First-principles data

compound & symmetry & system & method & result \\
\hline
Ga1 O6 Sb1 Sr2 & Fm$\bar{3}$m & (110) surface plane, terminated by a half layer of O, with Sr$_{2}$GaSbO$_{2}$ beneath, from the bulk band edges & r²SCAN & electron affinity χ 5.2 eV \\
β-Si3N4 & P63/m & interstitial Ta & r²SCAN with HSE06 band edges & (+1/0) donor level above the valence band 3.69 eV; (+1/0) donor level below the conduction band 2.08 eV; (0/−1) acceptor level above the valence band 5.19 eV; (0/−1) acceptor level below the conduction band 0.58 eV \\